DFT results

SrAu₅ (F4̄3m) by r2SCAN -> Drude plasma energy ħΩ_p 4.35 eV, v_F,rms 7.76 ×10⁵ m/s, interconnect figure of merit ρλ 21.3 ×10⁻¹⁶ Ω m²